Calculated properties

r2SCAN run on SrEu(CN2)I2 (Cm) finished: effective mass of electrons in the layer plane = 0.73 mₑ, electron effective mass for density of states calculations = 0.54 mₑ, effective density of states for electrons at room temperature = 1e+19 cm⁻³, energy separation to the next conduction band of the same spin = 0.23 eV, separation between the spin-up and spin-down conduction band minima = 0.19 eV, mdh* = 24 mₑ
r²SCAN+rVV10 run on HgPuI3 (No. 2) finished: effective mass of electrons in the layer plane = 16 mₑ, electron effective mass for density of states calculations = 12 mₑ, effective density of states for electrons at room temperature = 1e+21 cm⁻³, energy separation to the next conduction band of the same spin = 0.03 eV, valence-band hole effective mass = 2.9 mₑ, in-plane hole mass = 3.3 mₑ
r²SCAN+rVV10 run on NaSnBrCl2 (P21/m) finished: effective mass of electrons in the layer plane = 0.52 mₑ, electron effective mass for density of states calculations = 1.3 mₑ, effective density of states for electrons at room temperature = 3.7e+19 cm⁻³, energy distance from the lowest conduction band to the next = 0.54 eV, valence-band hole effective mass = 1.1 mₑ, in-plane hole mass = 1.1 mₑ
r²SCAN+rVV10 run on C8H18Cd2Cl4N2O6 (No. 14) finished: effective mass of electrons in the layer plane = 1.1 mₑ, electron effective mass for density of states calculations = 1.2 mₑ, effective density of states for electrons at room temperature = 3.2e+19 cm⁻³, energy distance from the lowest conduction band to the next = 0.00 eV, valence-band hole effective mass = 1.8 mₑ, in-plane hole mass = 1.2 mₑ
r²SCAN+rVV10 run on Sr(OH)2·H2O (Pmc21) finished: effective mass of electrons in the layer plane = 0.50 mₑ, electron effective mass for density of states calculations = 0.50 mₑ, effective density of states for electrons at room temperature = 8.9e+18 cm⁻³, energy distance from the lowest conduction band to the next = 1.80 eV, valence-band hole effective mass = 3.9 mₑ, in-plane hole mass = 2.7 mₑ
r²SCAN+rVV10 run on Dy(NO3)3 (No. 14) finished: effective mass of electrons in the layer plane = 2.8 mₑ, electron effective mass for density of states calculations = 3.5 mₑ, effective density of states for electrons at room temperature = 1.6e+20 cm⁻³, energy distance from the lowest conduction band to the next = 0.06 eV, valence-band hole effective mass = 13 mₑ, in-plane hole mass = 9.8 mₑ
r²SCAN+rVV10 run on C9H10NO12Tb (P-1) finished: effective mass of electrons in the layer plane = 5.4 mₑ, electron effective mass for density of states calculations = 10 mₑ, effective density of states for electrons at room temperature = 8.1e+20 cm⁻³, energy distance from the lowest conduction band to the next = 0.10 eV, mdh* = 22 mₑ, effective density of states in the valence band at room temperature = 2.6e+21 cm⁻³
r²SCAN+rVV10 run on InAlF6 (No. 12) finished: effective mass of electrons in the layer plane = 0.56 mₑ, electron effective mass for density of states calculations = 0.60 mₑ, effective density of states for electrons at room temperature = 1.2e+19 cm⁻³, valence-band hole effective mass = 5.0 mₑ, in-plane hole mass = 7.5 mₑ, mdh* = 11 mₑ
r²SCAN+rVV10 run on Mg3(PO4)2·8H2O (No. 15) finished: effective mass of electrons in the layer plane = 0.55 mₑ, electron effective mass for density of states calculations = 0.54 mₑ, effective density of states for electrons at room temperature = 1e+19 cm⁻³, energy distance from the lowest conduction band to the next = 0.81 eV, valence-band hole effective mass = 27 mₑ, in-plane hole mass = 18 mₑ
r²SCAN+rVV10 run on SnGe3Se4 (No. 6) finished: effective mass of electrons in the layer plane = 0.63 mₑ, electron effective mass for density of states calculations = 1.4 mₑ, effective density of states for electrons at room temperature = 4.1e+19 cm⁻³, energy distance from the lowest conduction band to the next = 0.22 eV, valence-band hole effective mass = 0.48 mₑ, in-plane hole mass = 0.36 mₑ
r²SCAN+rVV10 run on Ge2P2S6 (No. 7) finished: effective mass of electrons in the layer plane = 0.70 mₑ, electron effective mass for density of states calculations = 1.4 mₑ, effective density of states for electrons at room temperature = 4.1e+19 cm⁻³, energy distance from the lowest conduction band to the next = 0.25 eV, valence-band hole effective mass = 1.7 mₑ, in-plane hole mass = 1.7 mₑ
r²SCAN+rVV10 run on C10H10CoN4O4 (No. 14) finished: effective mass of electrons in the layer plane = 7.5 mₑ, electron effective mass for density of states calculations = 8.2 mₑ, effective density of states for electrons at room temperature = 5.9e+20 cm⁻³, energy separation to the next conduction band of the same spin = 0.00 eV, separation between the spin-up and spin-down conduction band minima = 1.78 eV, valence-band hole effective mass = 31 mₑ
r²SCAN+rVV10 run on AgC4N3 (Ima2) finished: effective mass of electrons in the layer plane = 5.6 mₑ, electron effective mass for density of states calculations = 13 mₑ, effective density of states for electrons at room temperature = 1.2e+21 cm⁻³, energy distance from the lowest conduction band to the next = 0.00 eV, valence-band hole effective mass = 2.3 mₑ, in-plane hole mass = 1.7 mₑ
r²SCAN+rVV10 run on C6H6BrCuNO4 (No. 14) finished: effective mass of electrons in the layer plane = 32 mₑ, electron effective mass for density of states calculations = 9.2 mₑ, effective density of states for electrons at room temperature = 7e+20 cm⁻³, energy separation to the next conduction band of the same spin = 0.00 eV, separation between the spin-up and spin-down conduction band minima = 1.02 eV, valence-band hole effective mass = 13 mₑ
r²SCAN+rVV10 run on FrH4I3 (No. 12) finished: effective mass of electrons in the layer plane = 1.9 mₑ, electron effective mass for density of states calculations = 3.0 mₑ, effective density of states for electrons at room temperature = 1.3e+20 cm⁻³, energy distance from the lowest conduction band to the next = 2.45 eV, valence-band hole effective mass = 1.5 mₑ, in-plane hole mass = 2.6 mₑ
r²SCAN+rVV10 run on C14H14MnN10 (No. 2) finished: effective mass of electrons in the layer plane = 13 mₑ, electron effective mass for density of states calculations = 9.2 mₑ, effective density of states for electrons at room temperature = 7e+20 cm⁻³, energy separation to the next conduction band of the same spin = 0.00 eV, mdh* = 12 mₑ, effective density of states in the valence band at room temperature = 1.1e+21 cm⁻³